| compound | symmetry | system | method | result | measured |
|---|---|---|---|---|---|
| Zn2BeSe2Br2 | P-4m2 | - | HSE06 hybrid DFT | magnetization M 0.00 μB per atom | - |
| Cd₂SeS | P-4m2 | temperature: 300, grain: 50 | r2SCAN meta-GGA | LTC in the direction of easiest heat flow at 300 K from the phonon Boltzmann equation at the r2SCAN level 8.70 W/m·K; lattice contribution to the thermal conductivity at 300 K (directional average, single isotope per element, r2SCAN + BTE) 8.82 W/m·K; Γ_4ph/Γ_total of heat-carrying phonons at 300 K (r2SCAN, BTE) 36.7 %; phonon mean free path at which the normalized cumulative κ_L reaches 0.5 (BTE with r2SCAN, T = 300 K) 212.3 nm; r2SCAN phonon thermal conductivity in the a direction at 300 K from Boltzmann transport theory 8.70 W/m·K; lattice contribution to the thermal conductivity along b at 300 K (Boltzmann transport, r2SCAN meta-GGA) 8.70 W/m·K | - |
| rock-salt thallous bromide | - | - | r2SCAN meta-GGA | mass per unit volume 6.32 g/cm3; energy relative to the most stable decomposition products -179 meV per atom; energy of cohesion 2.68 eV per atom | TlBr (Pm-3m): cohesive energy 2.4 eV per atom; TlBr (cubic, Pm-3m): density 7.56 g/cm³ (298 K) |
| magnesium polonide (MgPo) | R-3m | - | r2SCAN+rVV10 | E_f -0.71 eV per atom | - |